When COOH adsorbed on Rh(111) precovered with 1.3 (Cp) per nm² (1.57 nm² cell) is calculated with optB88-vdW//rev-vdW-DF2 (remark: the same calculation in rev-vdW-DF2 missed its lab check on clean surfaces; the clean surface's cell may differ in width), the change in adsorption energy from the clean surface (positive if weaker) is -0.09 eV.